Calculated properties

* francisite (BiCu3O2(SeO3)2Cl): revPBE spin moment of Cu 0.58 μB